Computed values

| formula | space group | system | theory | remark | result | expt. |
|---|---|---|---|---|---|---|
| orthorhombic CuMnCrO4 | Imma, no. 74 | - | HSE | - | calculated min. direct gap 1.32 eV | - |
| rhombohedral In2Zr3TiS8 | R-3m, no. 166 | - | r²SCAN | - | mass density 3.86 g/cm3; ΔE vs. competing phases 29 meV per atom; atomization energy per atom 5.05 eV/atom; DOS at the Fermi level 0.31 per eV per atom | - |
| monoclinic Nd4Cu5O11 | C2/m, no. 12 | - | r²SCAN | 4f moments left out | site magnetic moment (max.) 0.58 μB; saturation magnetisation μ_0M_s 0.00 T; E(lowest non-FM order) − E(FM) -49 meV per magnetic atom | - |
| monoclinic LaZrF7 | P21, no. 4 | (0 0 1)-oriented surface | r²SCAN | - | E_surf 0.29 J m⁻² | - |
| tetragonal SrBr2 | P42/mnm, no. 136 | - | the RPA on formation and cohesion (on r2SCAN's orbitals) | - | formation energy E_f at the RPA level -2.41 eV/atom; cohesive energy in the random-phase approximation 3.69 eV/atom | SrBr2 (P4/n): formation enthalpy -716 kJ/mol (298 K), cohesive energy 264.7 kcal/mol |
| LuGaO | P42/mmc | - | r²SCAN | - | mean atomic volume 16.7 A^3/atom | - |
| Ba2GeTe2Se2 | Pnma | - | G0W0@r2SCAN (with r2SCAN's spin-orbit coupling added) | - | minimum vertical band gap from one-shot GW with spin-orbit coupling 2.20 eV; calculated offset of the smallest direct gap above the band gap in G0W0 with SOC 0.00 eV | - |
| Al(C2N3)(CN2) | Pmma | - | r2SCAN+rVV10 | - | mass density 1.39 g/cm3; ΔE vs. competing phases 290 meV per atom; atomization energy per atom 5.75 eV/atom | - |
| trigonal Pd5Te4 | P3, no. 143 | - | r2SCAN+rVV10 | - | mass density 8.50 g/cm3; ΔE vs. competing phases 45 meV per atom; atomization energy per atom 3.92 eV/atom; DOS at the Fermi level 0.38 per eV per atom | - |
| TaV4CoGa4 | P4/m | - | r²SCAN | - | site magnetic moment (max.) 1.55 μB; saturation magnetisation μ_0M_s 0.00 T; magnitude of the spin polarisation P at the Fermi energy 0.00 %; E(lowest non-FM order) − E(FM) -51 meV per magnetic atom | - |
| CsMoO3F | P4bm | - | HSE06 with spin-orbit coupling | - | difference between the direct and fundamental band gaps (HSE06+SOC) 0.00 eV; SOC-induced band gap narrowing (HSE06) 0.00 eV | - |
| tetragonal Hg2Zn3Te5 | I-42d, no. 122 | - | r2SCAN+rVV10 | - | mass density 6.72 g/cm3; ΔE vs. competing phases 5 meV per atom; atomization energy per atom 2.28 eV/atom | - |
| monoclinic LiSbSe2 | C2/c, no. 15 | - | r2SCAN+rVV10 | - | mean atomic volume 23.5 A^3/atom | - |
| trigonal YMgAuO3 | P3, no. 143 | - | r²SCAN | - | mean atomic volume 14.3 A^3/atom | - |
| monoclinic Hf2SiN4 | P21/c, no. 14 | - | r²SCAN | - | formation energy from the elements -1.54 eV/atom | - |
| tetragonal Sr3Nb2As4 | P-4m2, no. 115 | - | r²SCAN | - | mean atomic volume 25.7 A^3/atom | - |
| orthorhombic LiAg2VO4 | Pna21, no. 33 | - | r²SCAN | - | formation energy from the elements -1.68 eV/atom | - |
| tetragonal MgNi2Bi | P-4, no. 81 | - | r2SCAN+rVV10 | - | mean atomic volume 16.9 A^3/atom | - |
| cubic Mn7Rh8P | Pm-3m, no. 221 | - | r2SCAN+rVV10 | - | formation energy from the elements -0.49 eV/atom | - |
| monoclinic WRh3As5 | Pm, no. 6 | - | r2SCAN+rVV10 | - | mean atomic volume 16.7 A^3/atom | - |
| Au2P11 | C2/m | no spin | r2SCAN+rVV10 | - | formation energy from the elements -0.05 eV/atom | - |
| cubic Cs2HgS | Fm-3m, no. 225 | - | AFQMC on cohesion (with the RPA's size correction) | - | E_coh (AFQMC) 2.11 eV/atom; correlation fraction of the cohesive energy (E_coh^corr/E_coh) 55 % | - |
| monoclinic Co3Sn3As4 | P21/c, no. 14 | - | r2SCAN+rVV10 | - | site magnetic moment (max.) 0.47 μB; saturation magnetisation μ_0M_s 0.04 T; magnitude of the spin polarisation P at the Fermi energy 39 %; E(lowest non-FM order) − E(FM) 6 meV per magnetic atom | - |
| Li4MoO5 | P-1 | - | r²SCAN | - | bulk elastic modulus 87 GPa | - |